TaVSi4 (P2, no. 3), +1% equibiaxial strain in (001) | DFT (LDA) | D(E) averaged from about 0.4 eV below to about 0.4 eV above EF 0.391 states/eV per atom | total energy per atom referenced to zero strain 3.915 meV per atom | average in-plane stress (tensile positive) 4.617 GPa